m-hafnium(IV) oxide, (S(O)–Vac(O)) defect complex, O sites with 3 Hf ligands, mean bond length 2.08 Å, and 3 Hf ligands, mean bond length 2.08 Å, net spin moment 0 μB when the charge is +2 and 1 μB when it is +1, metastable geometry at charge +1; r²SCAN + one-dimensional multiphonon theory with HSE06 coupling (remark: it has rearranged away from the named sites; from an extrapolated curve; near or past the s-wave limit, so it only shows fast capture; depends on where the coupling is taken; such values missed their lab check badly, and real capture can be far faster); direct multiphonon capture cross-section at 300 K (electron capture at charge +2): 1.6e-13 cm²
tetragonal PbTiO3 in P4mm, Co on Ti's site; HSE06 hybrid DFT (remark: this charge state isn't settled); distance from the Co atom to its nearest neighbour, O (charge +3): 1.78 Å; displacement of the Co atom from the lattice site (charge +3): 0.16 Å
Al2O3 on Al0.25Ga0.75N(0001), O atom (bonded to 2 Al at 1.82 to 1.86 Å and 1 Ga at 2.06 Å; 2.8 Å from the defect's centre; 0.8 Å into the amorphous Al2O3 from the interface at the Ga face (0001) of Al0.25Ga0.75N) at an N vacancy with added F (charge 0; 0.6 Å into the Al0.25Ga0.75N from the interface at the Ga face (0001) of Al0.25Ga0.75N) in a stack; HSE06 hybrid DFT (remark: one small model of the interface; the glass has partly ordered); intrinsic-atomic-orbital (IAO) charge of O (ground state): -0.85 e
polar orthorhombic (Pca21) ZrO2 with uncompensated vacancies on 3.12% of the O sites, (111) film at -2% biaxial strain, Zr32O62 cell, uniform polarization reversal with oxygen crossing the cation planes, through Pbcm; DFT-LDA (remark: the same calculation in r2SCAN+rVV10 missed its lab check; real films switch at far lower fields); intrinsic coercive field from the path's steepest slope (forward): 11.0 MV/cm; intrinsic coercive field from the path's steepest slope (backward): 11.3 MV/cm
α-quartz silicon(IV) oxide, (S(O)–Sn(Si)) defect complex, charge +3, spin 1/2, about C1 symmetry, nucleus: O with 1 S at 1.55 Å and 1 Si at 1.75 Å, 1.55 Å from the atom with the most spin; HSE06 hybrid DFT; principal ¹⁷O hyperfine value (smallest in size): 6.46 MHz; principal ¹⁷O hyperfine value (middle in size): 8.65 MHz; principal ¹⁷O hyperfine value (largest in size): -69.6 MHz; core-polarization part of the isotropic ¹⁷O hyperfine coupling: 21.0 MHz
one Mg atom on free-standing monolayer h-BN with a six-atom hole (one ring) whose 6 rim atoms each carry one H, at the transition state for passing through; r²SCAN+rVV10; shortest Mg-H distance: 2.19 Å
the reaction NiCl2* → NiCl* + Cl* on Ni-terminated δ-Ni2Si(100) (axes b < a < c) precovered with 3.8 N(CH3)2 per nm², 1.05 nm² cell; RPBE//rev-vdW-DF2 (remark: this method puts whole depositions too far uphill; the surface itself rearranges; the layer rearranges into a higher form than its reference, and a lower one may exist); reaction energy (each species adsorbed separately): -0.62 eV
clean GaAs(110), reaction Be (adatom) + Ga (top layer) → Be (top layer) + Ga (adatom) (incorporation of an adatom), 1.35 nm² cell; r²SCAN+rVV10; mean length of the Be atom's bonds to the host (as an adatom): 2.24 Å; mean length of the Be atom's bonds to the host (in the top layer): 2.19 Å
O vacancy with added 2 H near the interface of Al-doped HfO2/SiO2 on Si(001), 0.5 Å into the amorphous SiO2 from interface 2, the first interface of SiO2 with HfO2; r2SCAN meta-GGA (remark: one site in one model; not checked against measurements); binding energy (positive if bound) relative to 2 separate atoms of interstitial H 2.4 Å into the amorphous SiO2 (Fermi level at the VBM of Si): 0.00 eV
reaction Ru(dmpd)2* + O* → Ru(dmpd)* + CH3C(CH2)CHC(CH3)CH2O* on Ru(0001) precovered with 5.0 O per nm², 1.59 nm² cell, dmpd: 2,4-dimethylpentadienyl; r²SCAN+rVV10//rev-vdW-DF2 (remark: the same calculation in rev-vdW-DF2 missed its lab check on clean surfaces' barriers; the barrier may be far too high, as the path may not begin at the reactant's lowest pose; the path may rise further; only an estimate, as no saddle converged); activation barrier from the separately adsorbed reactants: 1.24 eV
initially bare tetragonal SrTiO3(001), SrO-ended, after replacing 5.0 O per nm² by 2 F each, 1.21 nm² cell; r²SCAN+rVV10 (remark: a rebuilt layer, which a real surface needn't reach); mean Bader charge (added F bonded to 3 Sr and 1 Ti, with at least one of those over 0.6 Å above it): -0.83 e; mean F-Ti bond length (added F bonded to 3 Sr and 1 Ti, with at least one of those over 0.6 Å above it): 2.099 Å; mean F-Sr bond length (added F bonded to 3 Sr and 1 Ti, with at least one of those over 0.6 Å above it): 2.496 Å
single W adatom on 1.5% biaxially tensile-strained Cu(110); RPBE (remark: the same calculation in r2SCAN+rVV10 missed its lab check on metal adatoms; the adatom is metastable, as it's lower once it enters or rearranges the surface; functionals disagree on its spin); adsorption energy from the free atom (negative if bound): -3.536 eV
amorphous In-Ga-O with In:Ga = 1:5, Ga atom (bonded to 4 O at 1.82 to 1.89 Å) (the highest in coupling of 4 such), sample 4, generated by quenching, no defect introduced; r2SCAN meta-GGA (remark: such values missed their lab check; a learned potential made the glass); quadrupole coupling C_Q of ⁷¹Ga: 16.9 MHz; field-gradient asymmetry η: 0.71
amorphous In-Zn-O with In:Zn = 5:1, O atom (neighbours In at 2.14 Å (which has 5 O), In at 2.14 Å (6 O), In at 2.23 Å (6 O), In at 2.30 Å (6 O)), sample 6, generated by quenching, no defect introduced; HSE06 ΔSCF on r²SCAN geometries (remark: not checked against measurements; a learned potential made the glass); core-level O 1s binding-energy shift (relative to its element's mean in the defect-free film): -0.08 eV
amorphous InGaZnO4, Zn atom (neighbours O at 1.96, 2.03, 2.05 and 2.25 Å; H at 1.77 Å; nearest metal In at 2.95 Å; 1.77 Å from the defect) at an O vacancy holding one H (charge -1; as H on metal; the missing O was bonded to 2 In, 1 Ga and 1 Zn; nearest metals In at 1.8 Å, Zn at 1.9 Å, Ga at 2.3 Å, In at 2.6 Å and Zn at 3.0 Å); r²SCAN ΔSCF (remark: not checked against measurements; a learned potential made the glass; it may ionize in a larger cell; metals trap two of the electrons, and in HSE06 such forms are almost never as stable as charge +1; without the cell's charged background, about 0.2 eV higher per unit of positive charge); core-level Zn 2p binding-energy shift (relative to its element's mean in the defect-free film): -0.51 eV
GaN (0001) face bearing H₂O on one in four first-layer Ga atoms and OH on all the others, once it has adsorbed 7.6 HCl/nm², cell area 1.05 nm²; r²SCAN+rVV10 (remark: a rebuilt layer, which a real surface needn't reach; from a provisional projection; the polar slab has an unscreened field; the starting surface has a lower form); mean ICOHP of the intact back bonds to N before the modification (surface Ga bonded to 1 Cl of the added atoms): -5.75 eV; mean ICOHP of the intact back bonds to N after the modification (surface Ga bonded to 1 Cl of the added atoms): -5.53 eV
bare GaAs (110) substrate, surface As atom (bonded to H and 3 Ga; 0.6 Å below the adsorbate-free surface's top heavy atom) beside the adsorbed product of the step N2H4 → NHNH2* + H* (N2H4 dissociates at a bond to H), θ = 0.74 nm⁻²; HSE06 ΔSCF on r²SCAN+rVV10 geometries (remark: its lab check passed, but had no case like this; its calibration, in a metal, may not carry over; the product may have lower forms); core-level As 3d5/2 binding energy (from the vacuum level of the adsorbate-free surface, calibrated to one measured line): 46.22 eV
free-standing 2H-MoSe₂ monolayer with Cl replacing one Se atom and a neighbouring Se atom missing from the same plane; HSE06 hybrid DFT (remark: such values missed their lab check); transition level above valence band (+1/0): 0.59 eV; transition level below conduction band (+1/0): 1.39 eV; transition level relative to the vacuum level (+1/0): -5.13 eV; transition level above valence band (0/-1): 1.62 eV; transition level below conduction band (0/-1): 0.36 eV; transition level relative to the vacuum level (0/-1): -4.10 eV
aluminium nitride in P6₃mc, cleavage through a sheet of C on N sites in the (10-10) plane, B4 structure, planar density of carbon atoms 1.62/nm², equivalent to 1 in 4 primitive cells of the plane, zero net cell charge, atomic layers 1.79 Å apart at the cleavage plane, each half ending in Al and N; r2SCAN meta-GGA; rigid separation energy (at a rigid opening of 0.25 Å): 0.576 J/m²; rigid separation energy (at a rigid opening of 0.45 Å): 1.415 J/m²; rigid separation energy (at a rigid opening of 0.65 Å): 2.274 J/m²; rigid separation energy (at a rigid opening of 0.9 Å): 3.212 J/m²; rigid separation energy (at a rigid opening of 1.4 Å): 4.503 J/m²; rigid separation energy (at a rigid opening of 2.2 Å): 5.396 J/m²
gaseous OsF6, name: osmium hexafluoride; binary-encounter-Bethe (BEB) theory on G0W0 levels//ωB97X-D3(BJ) (remark: not checked against measurements); electron-impact ionization rate coefficient (Maxwellian electrons, kT = 2 eV): 2.9e-17 m³/s; electron-impact ionization rate coefficient (Maxwellian electrons, kT = 3 eV): 4.8e-16 m³/s; electron-impact ionization rate coefficient (Maxwellian electrons, kT = 5 eV): 5.6e-15 m³/s; electron-impact ionization rate coefficient (Maxwellian electrons, kT = 10 eV): 4.6e-14 m³/s
Hf(NMe2)4 adsorbed on Ge(110), with one H on each top Ge atom, non-dissociative adsorption, θ = 0.74 nm⁻²; rev-vdW-DF2//r²SCAN+rVV10 (remark: not checked against measurements); adsorption energy (negative if bound): -0.54 eV
BiSbTe₃ in P2/m, Ta(Sb) center, atomically ordered alloy, each species in equilibrium with its pure elemental phase; HSE06 hybrid DFT (remark: an unsure finite-size correction; a hybrid suits this metal reservoir poorly; not checked against measurements); formation energy with Fermi level in mid gap: -0.01 eV; most stable charge with Fermi level in mid gap: 2 e; formation energy with Fermi level at valence band top (charge +2): -0.64 eV; formation energy with Fermi level at valence band top (charge +1): -0.25 eV; formation energy with Fermi level at valence band top (charge 0): 0.31 eV
amorphous In-Ga-Zn oxide (In:Ga:Zn = 2:1:3), Zn atom (bonded to 4 O; 2.70 Å from the defect) at an O vacancy with one H 3.6 Å away (charge -1; as H on metal; the missing O was bonded to 1 In, 2 Ga and 1 Zn; the metals nearest to the vacant site are Ga at 1.3 Å, In at 1.7 Å, Zn at 2.7 Å, Ga at 3.1 Å and Zn at 3.3 Å); HSE06 on r²SCAN geometries (remark: such values missed their lab check; a learned potential made the glass; metals trap two of the electrons, and in HSE06 such forms are almost never as stable as charge +1); quadrupole coupling C_Q of ⁶⁷Zn: 30.3 MHz
isolated slab with 6 metal-atom layers built from bulk P21/c Hf₀.₅Zr₀.₅O₂ in the (001) orientation, Hf and Zr in alternate planes, 2×1 cell, bare, doped with 1 Ba for Hf and 1 O vacancy per 53 Å² cell, dopants in the middle layers; PBEsol on r²SCAN+rVV10 geometries (remark: not checked against measurements; its sign can depend on which middle layer the dopants took); change on doping in the vacuum-level step (face with the higher vacuum level before doping minus face with the lower vacuum level before doping): -0.56 eV
Cl-terminated Si₀.₅Ge₀.₅(100)-(2×1) (one Cl per dimer atom) after adsorption of 6.5 O atoms/nm², removal of one surface atom as SiCl2(g), cell area 1.23 nm²; HSE06//r²SCAN+rVV10 (remark: not checked against measurements; a rebuilt layer, which a real surface needn't reach; an upper bound; one random arrangement of the alloy); removal energy (at the easiest site found, with any ligands taken from the surface): 3.00 eV
diamond cubic elemental silicon in Fd3̄m, (S(Si)–Sb(Si)) defect complex, charge 0, spin 1/2, about C3v symmetry, nucleus: Si with 4 Si at 2.35 to 2.36 Å, 3.86 Å from the atom with the most spin, mean of 3 alike; HSE06 hybrid DFT (remark: the cell is far too small for this state); net spin on the atom (in its Voronoi cell): 0.010 electrons; net s spin on the atom (in its PAW sphere): 0.002 electrons; net p spin on the atom (in its PAW sphere): 0.001 electrons
ordered Mg₀.₅Zn₀.₅Se in P4̄m2, Sn(Se) center, ordered phase of the alloy; DD-RSH-CAM; emission width at 300 K (electron capture at charge +1): 0.45 eV
AlMo₃ in Pm3̄n, Pd(Al) center; RPBE on r²SCAN geometries (remark: not checked against measurements); solution energy (against bulk Pd and bulk Al): 1.31 eV
theta-aluminum(III) oxide in C2/m, Mnᵢ migration, path: the lowest for long-range travel along one line, charge +2; DFT (PBEsol) (remark: the supercell may bias an open shell's anisotropy; not checked against measurements); slope of the migration barrier with tensile biaxial strain in the (001) plane: -82 meV/%; slope of the migration barrier with tensile strain under uniaxial stress along [100]: -7 meV/%
an extra O atom in amorphous Ta39Al14N47, in one cell, at the highest saddle of the easiest endless path, with nearby atoms Ta 2.01, Ta 2.03, Ta 2.11, Ta 2.45 Å away; r2SCAN meta-GGA (remark: a learned potential made the glass); Bader charge of O: -1.33 e; rough partial volume of O: 7.5 Å³; largest displacement of a host atom (one of Ta): 0.47 Å
4H-SiC in P63mc, Al on Si's site next to B on C's site, 4H polytype, charge -1, spin 1/2, on the hexagonal site of Si and the quasi-cubic site of C, about Cs symmetry, nucleus: B with 3 Si at 1.91 Å and 1 Al at 2.12 Å, part of the defect and with the most spin; HSE06 hybrid DFT (remark: in a test radical the isotropic part was over 25% off the all-electron value); isotropic ¹¹B hyperfine coupling a: 19.8 MHz; axial ¹¹B hyperfine coupling b (A∥ = a + 2b): 31.1 MHz
initially bare W(100), after adsorbing 1.3 F per nm², 0.80 nm² cell; r²SCAN+rVV10 (remark: r2SCAN+rVV10's magnetism here may be an artefact; this method missed its lab check on level shifts); work function: 4.60 eV; change in work function from the unmodified surface: 0.17 eV